Simulation summary

HSEsol run on strontium peroxide (SrO2) [#15] finished: calculated band gap = 5.35 eV
r2SCAN+rVV10 run on Al2Ge2TeO10(101) [#136] (remark: about 1.0 eV more on a face of like energy) finished: semilocal ionisation energy = 7.87 eV, semilocal electron affinity = 5.32 eV
r2SCAN meta-GGA run on Al2Re10W3V5 [#139] finished: volume = 14.3 Å³ per atom
HSE06 hybrid DFT run on LiCuMgSiO4 [Pc] finished: calculated band gap = 2.85 eV
r2SCAN+U run on Ba2MnO3 [C2/c], (100) surface finished: surface energy = 0.74 J/m²
r2SCAN meta-GGA run on GeSi2O6 [#5] finished: volume = 12.9 Å³ per atom
r2SCAN meta-GGA run on Cu4Ni15Mn [#2] finished: volume = 10.8 Å³ per atom
r2SCAN+rVV10 run on Cd5Mg19Te23 [#38] finished: energy of formation = -0.88 eV per atom
r2SCAN meta-GGA run on Hf12BaSe8 [#123] finished: volume = 25.0 Å³ per atom
r2SCAN+rVV10 run on Ca3Li4Ge2N6(001) [#12] finished: surface energy = 1.12 J/m²
r2SCAN meta-GGA run on TiWBC [Cmcm] finished: bulk modulus = 297 GPa
r2SCAN meta-GGA run on CuRh4MnBa4 [#10] finished: shear modulus = 11 GPa, Young's modulus = 28 GPa
PET-MAD run on NiLaGe2(131) [#63] finished: adsorption energy of whole CH4 by a learned potential, which relaxed the structures = -0.41 eV
HSE06 hybrid DFT run on Ti3Pb2O8 [#12] finished: calculated band gap = 2.92 eV
DFT (PBEsol) run on HgAg [#129] finished: volume = 19.1 Å³ per atom
r2SCAN+rVV10 run on Cs2LiScCl6 [Fm-3m] finished: bulk modulus = 28 GPa